First-principles data

Crystal  Case  Method  Remark  Ta-Cl distance at the transition state (a bond that the reaction forms) [Å]  Ta-Cl distance at the transition state (a bond that the reaction breaks, shortest of 3) [Å]  Ta-Cl distance at the transition state (a bond that the reaction breaks, longest of 3) [Å]  Lower bound on the transition state's imaginary frequency [cm-1]
Ta(110) with 0.8 Cl/nm² on the terrace  etch step *TaCl2 + *Cl → TaCl3(g) (the Ta is an adatom, and takes Cl from the terrace), 1.23 nm² cell  r2SCAN+rVV10  the saddle may be that of another motion  2.68  2.57  2.70  45